formula, symmetry, system, method, remark, result
hexagonal Cu2 Lu1 Ni3, P6/mmm, -, r²SCAN, -, DOS within ~0.4 eV of EF 0.786 states/eV per atom; maximum phonon frequency at Γ (simulation cell) 347.1 cm-1
rhombohedral Co1 Ni1 Se6 Y2, R-3, -, HISS+SOC, -, DOS within ~0.4 eV of EF 0.201 states/eV per atom
cubic Ge3 Ni4 Sn5, P-43m, +2.4% uniaxial strain along [001], LDA, doubtful, DOS within ~0.4 eV of EF 0.365 states/eV per atom
trigonal In2 N1 Sb1, P3m1, on the lattice of In2NAs, HSE, -, DOS within ~0.4 eV of EF 0.184 states/eV per atom
trigonal Mo1 N6 Nb2 Zr3, P3m1, -, vdW-DF2, -, DOS within ~0.4 eV of EF 0.460 states/eV per atom
monoclinic Mn1 S4 Ta1, P2/m, -, rVV10, -, DOS within ~0.4 eV of EF 0.462 states/eV per atom; spin polarization P close to the Fermi level -46.84 %; maximum phonon frequency at Γ (simulation cell) 366.4 cm-1; largest atomic spin magnetic moment 2.249 μ_B
HfTi4VN6, P4/mmm, -, r²SCAN+SOC, -, DOS within ~0.4 eV of EF 0.506 states/eV per atom
monoclinic In1 Lu2 S3 Sc6, C2/m, -, r²SCAN+rVV10, -, DOS within ~0.4 eV of EF 0.942 states/eV per atom
tetragonal Br5 Cl1 Cs2 Ru1, I4mm, -, GGA-PBEsol, -, DOS within ~0.4 eV of EF 0.464 states/eV per atom; spin polarization P close to the Fermi level -86.83 %; G_VRH 6.20 GPa; VRH Young's modulus 15.84 GPa; maximum phonon frequency at Γ (simulation cell) 300.4 cm-1; largest atomic spin magnetic moment 1.297 μ_B
orthorhombic Ga1 Hf3 Ni6 Zn2, Immm, -, vdW-DF-cx, -, DOS within ~0.4 eV of EF 0.670 states/eV per atom
tetragonal Ce1 Ge1 Mn1, P4/nmm, -, SOGGA11, -, DOS within ~0.4 eV of EF 1.919 states/eV per atom
monoclinic Ag1 Ni1 Pt8, P2/m, -, optPBE-vdW, -, DOS within ~0.4 eV of EF 1.417 states/eV per atom; spin polarization P close to the Fermi level -11.48 %; largest atomic spin magnetic moment 0.746 μ_B; energy relative to the composition-weighted average of Pt4Ni and Pt4Ag in their R-3m forms 26.79 meV atom⁻¹
TaNb5S6, P-31m, -, r²SCAN+SOC, -, DOS within ~0.4 eV of EF 0.594 states/eV per atom
tetragonal In3 Ir2 Pd1, P4/mmm, -, AM05, -, DOS within ~0.4 eV of EF 0.298 states/eV per atom
Al3InN2PAs, Cm, -, GGA-PBEsol, -, DOS within ~0.4 eV of EF 0.191 states/eV per atom; maximum phonon frequency at Γ (simulation cell) 646.4 cm-1; energy relative to the composition-weighted average of In4N2PAs and Al4N2PAs in their Cm forms 68.31 meV atom⁻¹
orthorhombic Cu1 Lu2 O4, Cmce, on the lattice of La2CuO4, LDA+SOC, -, DOS within ~0.4 eV of EF 0.199 states/eV per atom